First-principles data

compound & case & functional & H-C distance (forming bond) [Å] & H-C Mayer bond order (forming bond) \\
\hline
the transition state of the gas-phase silylation Pt(CH3)3Cp + SiH4 → Pt(SiH3)(CH3)3 + CpH & singlet path & ωB97X-D3(BJ) & 1.53 & 0.39 \\